* GaZnTi [P6₃/mmc], (112̄0) face, 6.3 Å thick film: r²SCAN electronic density of states near the Fermi level (within about 0.2 eV) 0.834 states/eV per atom
* Fe3As [P63/mmc], (10-10) surface, 8.7 Å film: mBEEF electronic density of states near the Fermi level (within about 0.2 eV) 0.567 states/eV per atom, DOS spin polarization near E_F -10.99 %, largest atomic spin magnetic moment 2.743 μB
* Al₂Nb₃ [P4/mbm], (100) face, 17.4 Å thick film: HSE12s electronic density of states near the Fermi level (within about 0.2 eV) 0.478 states/eV per atom
* CaLa2Ni2 [Cmmm], (100) surface, 6.2 Å film: GGA-PBEsol electronic density of states near the Fermi level (within about 0.2 eV) 1.069 states/eV per atom
* PdTa [P4/mmm], (110) face, 7.9 Å thick film: r2SCAN+SOC electronic density of states near the Fermi level (within about 0.2 eV) 1.121 states/eV per atom
* WTi₄Ge₃ [I4/mcm], (101) face, 4.5 Å thick film: optB88-vdW electronic density of states near the Fermi level (within about 0.2 eV) 1.024 states/eV per atom
* PtNb₈ [I4/mmm]: HSE electronic density of states near the Fermi level (within about 0.2 eV) 0.640 states/eV per atom
* alpha-ZrSi [Pnma], (110) surface, 8.3 Å film: HSE03 electronic density of states near the Fermi level (within about 0.2 eV) 0.401 states/eV per atom
* Al₄CuIr₂ [R3̄m], (101̄1) face, 10.8 Å thick film: r2SCAN+D3(BJ)+SOC electronic density of states near the Fermi level (within about 0.2 eV) 0.354 states/eV per atom
* CoRu₄Hf₅ [P4/mmm], (101) face, 9.4 Å thick film: HSE electronic density of states near the Fermi level (within about 0.2 eV) 0.233 states/eV per atom
* Sr6Pt2Au [P-31m], (11-20) surface, 7.4 Å film: r2SCAN+SOC electronic density of states near the Fermi level (within about 0.2 eV) 0.628 states/eV per atom
* WUC₂ [Pnma], (100) face, 11.2 Å thick film: LDA (VWN) electronic density of states near the Fermi level (within about 0.2 eV) 1.236 states/eV per atom
* GaTi₂C MAX phase, (112̄0) face, 7.6 Å thick film: MGGAC electronic density of states near the Fermi level (within about 0.2 eV) 0.693 states/eV per atom
* PtRuTa₂ [C2/m]: HISS+SOC electronic density of states near the Fermi level (within about 0.2 eV) 0.477 states/eV per atom
* TaY₄N₅ [I4], (110) face, 10.5 Å thick film: HSE electronic density of states near the Fermi level (within about 0.2 eV) 0.337 states/eV per atom
* Y2PdCuAl4 [Amm2], (010) surface, 10.6 Å film: GGA-PBEsol electronic density of states near the Fermi level (within about 0.2 eV) 0.495 states/eV per atom
* InZn₂Mg₃, slab cut parallel to the (110) plane, roughly 9 angstroms thick, using the ordered phase's crystallographic axes: GGA-PBEsol (remark: doubtful) electronic density of states near the Fermi level (within about 0.2 eV) 0.475 states/eV per atom
* Co₂TiSc [P4/mmm], (110) face, 8.4 Å thick film: DFT-LDA electronic density of states near the Fermi level (within about 0.2 eV) 0.836 states/eV per atom, largest atomic spin magnetic moment 0.000 μB, DOS spin polarization near E_F -0.77 %
* Zn₃Sr [Pmmn], (100) face, 6.4 Å thick film: GGA-PBEsol electronic density of states near the Fermi level (within about 0.2 eV) 0.593 states/eV per atom
* Ti3Ge2 [P4/mbm]: WC electronic density of states near the Fermi level (within about 0.2 eV) 0.884 states/eV per atom
* Al₂Zn₂Pd₃ [R3̄m]: r²SCAN electronic density of states near the Fermi level (within about 0.2 eV) 0.242 states/eV per atom
* CoAuCu4Sn6 [C2/m], (100) surface, 6.2 Å film: GGA-PBEsol electronic density of states near the Fermi level (within about 0.2 eV) 0.582 states/eV per atom
* Zn₄Sc₅La, slab cut parallel to the (101) plane, roughly 10 angstroms thick, using the ordered phase's crystallographic axes, outermost scandium atoms replaced by magnesium: HSE electronic density of states near the Fermi level (within about 0.2 eV) 0.625 states/eV per atom
* Al₁₂V [Im3̄], (001) face, 3.8 Å thick film: GGA-PBEsol electronic density of states near the Fermi level (within about 0.2 eV) 0.641 states/eV per atom, largest atomic spin magnetic moment 1.757 μB
* GaLa₃O [P4/mmm], (110) face, 5.3 Å thick film: HSE electronic density of states near the Fermi level (within about 0.2 eV) 0.612 states/eV per atom
* Ca₈PN₄ [F4̄3m], (001) face, 5.2 Å thick film: optPBE-vdW electronic density of states near the Fermi level (within about 0.2 eV) 0.221 states/eV per atom
* Ta₃Zr₂C₅ [I4/mmm], (110) face, 9.1 Å thick film: optB86b-vdW electronic density of states near the Fermi level (within about 0.2 eV) 0.243 states/eV per atom
* InAuSr [Pnma], (100) face, 3.8 Å thick film: r2SCAN+SOC electronic density of states near the Fermi level (within about 0.2 eV) 0.809 states/eV per atom
* NiAuSn4 [P4/mmm], (101) surface, 3.7 Å film: r²SCAN electronic density of states near the Fermi level (within about 0.2 eV) 0.572 states/eV per atom
* MnMo₂V₆ [C2/m], (010) face, 4.3 Å thick film: HSE electronic density of states near the Fermi level (within about 0.2 eV) 0.924 states/eV per atom
* NiRh₄ [Immm]: r2SCAN+SOC electronic density of states near the Fermi level (within about 0.2 eV) 1.422 states/eV per atom
* Nb₂HfCN₂ [I4mm], (100) face, 9.4 Å thick film: r²SCAN electronic density of states near the Fermi level (within about 0.2 eV) 0.356 states/eV per atom